DFT results

* aluminum arsenide (space group F4̄3m), under a constant hydrostatic pressure of 4 GPa, in tension along [111], other stresses relaxed, stress and strain counted from the hydrostatic state: DFT-r2SCAN ΔH at tensile strain ε = 15% 201.4 meV per atom, ΔH at tensile strain ε = 17.5% 263.0 meV per atom, ΔH at tensile strain ε = 20% 327.1 meV per atom, ΔH at tensile strain ε = 22.5% 390.7 meV per atom